Task: estimate the DFT (PBEsol) result for diffusion of interstitial Ge in calcium fluoride (space group Fm-3m) (path: the lowest for long-range travel, charge 0) (remark: not checked against measurements).
Answer: migration energy ΔE_m 0.97 eV, ΔV_m (> 0 if the migration barrier rises under compression) -1.5 Å3, minimum ∂E_m/∂ε_biax over orientations, (001) plane, tensile strain positive -56 meV/%, highest slope of migration energy vs. tensile biaxial strain in the (001) plane among hop orientations 64 meV/%, lower limit over orientations of the slope of hopping barrier versus tensile strain, uniaxial loading along [110] -96 meV/% and (∂E_m/∂ε)_max over orientations, uniaxial stress along [110], tension positive 68 meV/%

Task: estimate the RPBE result for diffusion of the pair of substitutional Mg and a vacancy on Si sites in bulk fluorite NiSi2 (remark: not checked against measurements).
Answer: activation barrier for migration 1.20 eV

Q: What does DFT (r2SCAN) give for Be migration by the vacancy mechanism in wurtzite ZnO (space group P63mc) (path: the lowest for long-range travel, on Zn's site, paired with a vacancy of Zn, charge -2) (remark: not checked against measurements)?
A: The migration energy ΔE_m is 1.66 eV.

Task: estimate the PBEsol on r2SCAN geometries result for diffusion of interstitial Ga in niobium disilicide (space group P6_222) (remark: not checked against measurements).
Answer: E_m along [001] 0.56 eV, migration barrier in all three dimensions 0.56 eV and solution energy at the highest saddle point, relative to bulk Ga 4.13 eV

Q: What does optB86b-vdW on r2SCAN geometries give for vacancy-mediated Ti diffusion in zirconium disilicide (space group Cmcm) (on Zr's site, paired with a Zr vacancy, axes c < a < b) (remark: not checked against measurements; activation energies built on it missed their lab check)?
A: The activation energy for migration within the (010) plane is 4.98 eV, the upper bound on the 3D migration barrier is 5.84 eV and the peak energy of the highest impurity–vacancy exchange step, measured from the most strongly bound impurity–vacancy pair is 4.98 eV.

Q: What does RPBE on r2SCAN geometries give for vacancy-mediated Be diffusion in gold (space group Fm-3m) (replacing gold, with a gold-site vacancy as its partner) (remark: not checked against measurements)?
A: The migration barrier in all three dimensions is 0.14 eV, the peak energy of the highest impurity–vacancy exchange step, measured from the most strongly bound impurity–vacancy pair is 0.14 eV and the solute–vacancy binding energy (positive = attractive) is 0.11 eV.

Task: estimate the RPBE on r2SCAN geometries result for Bi migration by the vacancy mechanism in Nb2N (space group P-31m) (on Nb's site, paired with a vacancy of Nb) (remark: not checked against measurements; activation energies built on it missed their lab check).
Answer: activation energy for migration within the (001) plane 4.01 eV, upper bound on the 3D migration barrier 4.42 eV and peak energy of the highest impurity–vacancy exchange step, measured from the most strongly bound impurity–vacancy pair 4.01 eV

Task: estimate the DFT (r2SCAN) result for S migration by the vacancy mechanism in HfO2 (space group Pca21) (path: the lowest for long-range travel along one line, on O's site, paired with a vacancy of O, charge 0) (remark: not checked against measurements).
Answer: migration energy ΔE_m 2.83 eV

Task: estimate the PBEsol on r2SCAN geometries result for vacancy-mediated Be diffusion in Al1 C1 Ti2 (space group P6_3/mmc) (replacing aluminum, with an aluminum-site vacancy as its partner) (remark: not checked against measurements; activation energies built on it missed their lab check).
Answer: activation energy for migration within the (001) plane 0.89 eV and peak energy of the highest impurity–vacancy exchange step, measured from the most strongly bound impurity–vacancy pair 0.60 eV

Q: What does hybrid DFT (HSE06) give for diffusion of interstitial Hf in zinc blende gallium phosphide (space group F-43m) (path: the lowest for long-range travel, charge +4) (remark: not checked against measurements)?
A: The migration energy ΔE_m is 2.42 eV, the ΔV_m (> 0 if the migration barrier rises under compression) is 1.4 Å3, the strain derivative of the migration barrier for biaxial strain in the (001) plane (tensile positive) is -9 meV/%, the lower limit over orientations of the slope of hopping barrier versus tensile strain, uniaxial loading along [110] is -48 meV/% and the (∂E_m/∂ε)_max over orientations, uniaxial stress along [110], tension positive is 40 meV/%.

Q: What does optB86b-vdW on r2SCAN geometries give for diffusion of interstitial Sb in ditantalum nitride (space group P-31m) (remark: not checked against measurements)?
A: The activation energy for migration within the (001) plane is 1.18 eV, the migration barrier in all three dimensions is 2.76 eV and the solution energy at the highest saddle point, relative to bulk Sb is 9.94 eV.

Q: What does RPBE give for diffusion of the interstitial H along the (103)[010] symmetric tilt grain boundary in C11b WSi2 (remark: not checked against measurements)?
A: The activation energy for migration along [010] is 0.25 eV, the activation energy for migration along [-301] is 0.73 eV, the excess migration barrier over bulk for the easiest direction is -0.07 eV and the migration barrier in the easiest direction minus the bulk's, plus the segregation energy is -0.25 eV.

Task: estimate the DFT (PBEsol) result for diffusion of the interstitial H along the Σ3 (112)[1-10] symmetric tilt grain boundary in L12 Al3Sc (remark: not checked against measurements).
Answer: activation energy for migration along [1-10] 0.52 eV, activation energy for migration along [11-1] 0.69 eV, excess migration barrier over bulk for the easiest direction 0.32 eV and migration barrier in the easiest direction minus the bulk's, plus the segregation energy -0.37 eV

Q: What does optB86b-vdW on r2SCAN geometries give for Nb migration by the interstitial mechanism in TaSi2 (space group P6222) (remark: not checked against measurements)?
A: The E_m along [001] is 0.94 eV, the migration barrier in all three dimensions is 1.04 eV and the solution energy at the highest saddle point, relative to bulk Nb is 6.13 eV.

Task: estimate the DFT (PBEsol) result for diffusion of interstitial N in cubic boron arsenide (space group F-43m) (path: the lowest for long-range travel, charge +1) (remark: not checked against measurements).
Answer: migration energy ΔE_m 1.16 eV, ΔV_m (> 0 if the migration barrier rises under compression) -1.6 Å3, minimum ∂E_m/∂ε_biax over orientations, (001) plane, tensile strain positive -42 meV/%, highest slope of migration energy vs. tensile biaxial strain in the (001) plane among hop orientations 117 meV/%, lower limit over orientations of the slope of hopping barrier versus tensile strain, uniaxial loading along [110] -72 meV/% and (∂E_m/∂ε)_max over orientations, uniaxial stress along [110], tension positive 60 meV/%

Task: estimate the DFT (r2SCAN) result for Bi migration by the vacancy mechanism in TaC (space group Fm-3m) (on C's site, paired with a vacancy of C) (remark: not checked against measurements; activation energies built on it missed their lab check).
Answer: migration barrier in all three dimensions 4.00 eV and peak energy of the highest impurity–vacancy exchange step, measured from the most strongly bound impurity–vacancy pair 3.80 eV